PET-MAD-S 1.6+D3(BJ) (machine-learned potential) gives trigonal Ga12Te9Se2S (P31m, #157) a bulk modulus of 28 GPa.
DFT-PBE predicts that tetragonal LuSi2NbO8 (I-4m2, #119) has a bulk modulus of 196 GPa.
MACE-MPA-0 (machine-learned potential) predicts that monoclinic Re3MoSb2S4 (Pm, #6) has a bulk modulus of 73 GPa.
PET-OMat-S (machine-learned potential) gives monoclinic Y2ScInN4 (C2/m, #12) a bulk modulus of 161 GPa.
PET-MAD-S 1.6 (machine-learned potential) predicts that tetragonal K3NaIn2Al2 (P-4m2, #115) has a bulk modulus of 23 GPa.